PET-OMat-S (machine-learned potential) predicts that Cu3RhAl4 (space group Cmmm) (remark: without LO-TO splitting) has a highest zone-center phonon of 323 cm⁻¹.